First-principles data

When La$_2$PtAs$_2$ (space group P6$_3$/mmc) ((0001) in-plane biaxial strain of +3%) is calculated with DFT-LDA, the near-Fermi-level density of states (DOS, window half-width ≈ 0.2 eV) is 0.114 states/eV per atom.
When Fe$_4$Ni$_3$Mn (space group Pmmm) is calculated with PET-OMat-S (machine-learned potential), the lowest zone-centre optic mode frequency (negative when imaginary) is 151.8 cm⁻¹.